Calculated properties

When CH3CH2I* → C2H5* + I* on Ir(111) precovered with 7.8 CO/nm² (A = 1.03 nm²) is calculated with r2SCAN+rVV10//rev-vdW-DF2 (remark: the same calculation in rev-vdW-DF2 missed its lab check on clean surfaces' barriers; the layer rearranges into a higher form than its reference, and a lower one may exist; the barrier may be too high, as the path starts above the reactants' lowest state; further bonds break past the saddle), the transition-state energy relative to the adsorbed reactant is 0.75 eV and the Ea,rev (from separately adsorbed products) is 1.69 eV.